Calculated properties

Formula  Space group  Case  Functional  Result
orthorhombic tungsten telluride  -  atomically thin sheet, layer number N = 1  DFT (LDA)  density of states within about 0.2 eV of the Fermi level 0.161 states/eV per atom
NaCl-type hafnium monocarbide  -  -  DFT-PBEsol  density of states within about 0.2 eV of the Fermi level 0.146 states/eV per atom
orthorhombic TaW2Si6  Fmmm, No. 69  (001) surface plane, slab thickness = 13.8 Å  DFT (LDA)  density of states within about 0.2 eV of the Fermi level 0.479 states/eV per atom
LaFe2Ge2  I4/mmm  -  DFT-PBEsol  density of states within about 0.2 eV of the Fermi level 0.765 states/eV per atom
monoclinic NbWTe4  Cm, No. 8  atomically thin sheet, 2 ML  rVV10  density of states within about 0.2 eV of the Fermi level 0.562 states/eV per atom
orthorhombic WVO4  Cmmm, No. 65  (100) surface plane, slab thickness = 13.3 Å  RPBE  density of states within about 0.2 eV of the Fermi level 0.353 states/eV per atom; spin polarisation near the Fermi level 61.39 %; largest spin moment on one atom 1.788 μB
hexagonal Pd2Ge  P-62m, No. 189  -  DFT-r2SCAN  density of states within about 0.2 eV of the Fermi level 0.206 states/eV per atom
cubic LaBi3  Pm-3m, No. 221  -  LDA (VWN)  density of states within about 0.2 eV of the Fermi level 0.592 states/eV per atom; mean Fermi velocity 7.725 10⁵ m/s
B19 MoIr  -  (100) surface plane, slab thickness = 6.7 Å  r2SCAN+rVV10  density of states within about 0.2 eV of the Fermi level 1.098 states/eV per atom
trigonal MnFeNi  P3m1, No. 156  -  DFT-r2SCAN  density of states within about 0.2 eV of the Fermi level 1.209 states/eV per atom; mean Fermi velocity 2.908 10⁵ m/s
hexagonal TiMoGe2  P-6m2, No. 187  -  DFT-PBE  density of states within about 0.2 eV of the Fermi level 0.588 states/eV per atom; mean Fermi velocity 3.621 10⁵ m/s; shear modulus (Hill average) 71.47 GPa; Young's modulus (Hill average) 184.0 GPa; elastic constant C11 196.9 GPa; elastic constant C12 85.55 GPa
TiNiSi2  Pmn21  (100) surface, 3.8 Å film  DFT-PBE  density of states within about 0.2 eV of the Fermi level 0.607 states/eV per atom
tetragonal CoNiAl2  P4/mmm, No. 123  (110) surface plane, slab thickness = 10.2 Å  DFT-r2SCAN  density of states within about 0.2 eV of the Fermi level 0.441 states/eV per atom; spin polarisation near the Fermi level 13.45 %; largest spin moment on one atom 1.073 μB
NiAl  C2/m  (100) surface, 5.3 Å film  vdW-DF-C09  density of states within about 0.2 eV of the Fermi level 0.705 states/eV per atom
trigonal Na2MnN2  P-3m1, No. 164  (11-20) surface plane, slab thickness = 4.5 Å  DFT-PBEsol  density of states within about 0.2 eV of the Fermi level 0.430 states/eV per atom; spin polarisation near the Fermi level -60.63 %; largest spin moment on one atom 2.748 μB
cubic YHg  Pm-3m, No. 221  (110) surface plane, slab thickness = 13.0 Å  DFT-r2SCAN  density of states within about 0.2 eV of the Fermi level 0.763 states/eV per atom